With PET-OMat-S (machine-learned potential), we obtain for InGa4P5 (Imm2, no. 44) (remark: without LO-TO splitting) a highest-frequency Γ mode without LO–TO splitting of 366 cm-1. Calculations on AgCd2GaSe4 (I-4, no. 82) with r²SCAN yield a harmonic mean of the directional hole effective masses of 0.230 mₑ. With DFT-LDA, we obtain for Sr2TiO4 (Pbam, no. 55) (remark: doubtful: it includes the strain energy of another functional's geometry) an enthalpy of formation of -3.46 eV/atom. In the lab, Sr2TiO4 (I4/mmm) shows a formation enthalpy of -2309.2 kJ/mol (298 K). Calculations on Ta2Cr3Mn (R-3m, no. 166) with HSE yield a mean atomic volume of 13.3 A^3/atom. With GFN1-xTB (tight binding), we obtain for AlB3N4 (Pm, no. 6) (uniaxial strain ε = -1% along [001]) a calculated Eg of 1.03 eV. With GGA-PBEsol, we obtain for Sc3In3GaN7 (R3m, no. 160) a mean atomic volume of 11.5 A^3/atom. With GGA-PBEsol, we obtain for TaRhPdAg (Pmmm, no. 47) a bulk modulus K of 222 GPa. Calculations on TiMnCoSn (F-43m, no. 216) (+1.5% equibiaxial strain in (001)) with GGA-PBEsol yield a calculated Eg of 0.00 eV. With r2SCAN+D3(BJ), we obtain for WSSe (R3m, no. 160) (+1% equibiaxial strain in (0001)) an energy difference ΔE with respect to the unstrained lattice of 3.106 meV/atom and an avg. in-plane stress (+ = tension) of 2.642 GPa. With GGA-PBEsol, we obtain for SrPdCl6 (R-3) an enthalpy of formation of -1.19 eV/atom. Calculations on NbW (Imma, no. 74) with HSE yield a mean atomic volume of 16.6 A^3/atom. Calculations on RbScC2O6 (R-3, no. 148) with r²SCAN yield an enthalpy of formation of -2.29 eV/atom.